DFT results

a-InGaZnO4, O atom (bonded to 2 In and 1 Zn; 3.67 Å from the defect) at an O vacancy holding one H (charge -1; as H on metal; the missing O was bonded to 1 In, 1 Ga and 1 Zn; nearest metals Ga at 1.4 Å, In at 1.7 Å, Zn at 2.2 Å, Zn at 3.3 Å and In at 3.5 Å) | LAK on r2SCAN geometries (remark: such values missed their lab check; a learned potential made the glass; metals trap two of the electrons, and in HSE06 such forms are almost never as stable as charge +1) | quadrupole coupling C_Q of ¹⁷O 4.25 MHz